| Formula | Case | Method | Remark | FS segregation energy with the solute in its most stable site on either fracture surface, substitutional site in bulk Al as zero (negative = bound) [eV] |
|---|---|---|---|---|
| Bi solute atom in the Σ7 (321)/[-111] symmetric tilt GB in face-centred cubic Al | areal solute density 1/1.19 nm⁻² | r2SCAN | not checked against measurements | -2.63 |